Calculated properties

1. a free-standing (110) film of 8 cation layers cut from cubic (fluorite, Fm-3m) CeO2, with 2 HCl taken up on each face per 42 Å² cell: r2SCAN+rVV10 (remark: not checked against measurements; sensitive to the arrangement of H) average bond length d of H₂O with 1 cation neighbor on the lower-vacuum-level side 2.49 Å, mean q_Bader of H₂O bound to 1 cation (face with lower E_vac) 0.02 e